DFT results

compound, space group, system, method, volume [Å³ per atom]
K4SiCO6, C2, at 8 GPa, SevenNet-l3i5 (machine-learned potential), 14.7
PtZrS₄, "P2/m, #10", under biaxial strain of -1% in the (100) plane, rev-vdW-DF2, 20.1
TiTaPb₂O₆, "Fm3̄m, #225", -, MACE-MPA-0 (machine-learned potential), 13.3
Pt3PdGeSi3, Pm, at 16 GPa, PBEsol, 14.1